compound & case & functional & remark & thermochemical threshold Eth(0 K) [eV] \\
\hline
the gas-phase dissociative electron attachment e⁻ + Ni(CO)3(py) → Ni(CO)2(py)⁻ + CO & py: pyridine & PBE0-D3(BJ)//ωB97X-D3(BJ) & not checked against measurements & 0.35 \\
fragmentation of a free SiF molecule into the Si⁻ anion and atomic fluorine upon electron capture & - & PBE0-D3(BJ)//ωB97X-D3(BJ) & not checked against measurements & 4.50 \\
gas-phase dissociative ionization e⁻ + BMe2(OAc) → BMe(OAc)⁺ + CH3 + 2 e⁻ & - & r2SCAN-D4//ωB97X-D3(BJ) & not checked against measurements & 9.80 \\
gas-phase dissociative electron attachment e⁻ + GeH(NMe2)2 → GeH(NMe2) + NMe2⁻ & - & r2SCAN-D4//ωB97X-D3(BJ) & not checked against measurements & 0.86 \\